Compound  System  Theory  Remark  Result
Si(111) with a single hydrogen atom chemisorbed on each first-layer silicon atom  etch step (*Si)SiHCl2 + HF(g) → *SiH + SiHCl2F(g) (HF breaking the last Si-Si back bond), 1.15 nm² surface cell  r2SCAN+rVV10  this method missed its lab check on barriers  activation barrier relative to the adsorbed reactants 1.48 eV; ΔE‡ measured from the separated reactants 1.25 eV; reverse activation energy relative to the adsorbed products 2.57 eV
amorphous Si2N2O  reaction Si-O + HF → Si-F + H-O of one molecule with one Si-O bond, at the bond with the lowest transition state found  rev-vdW-DF2 on r2SCAN+rVV10 geometries  barely checked against measurements; a learned potential made the glass; probably about 0.2 eV too low, to judge by coupled cluster on molecules; the molecule may have easier ways to react; the attacked bond doesn't fully break  barrier height from the molecule's lowest-energy configuration adjacent to the bond 0.61 eV